Calculated properties

We ran rev-vdW-DF2 on a sheet of GeSb2SeTe3 (R3m) (1 layer) (remark: doubtful) and found that its ionization potential is 5.25 eV.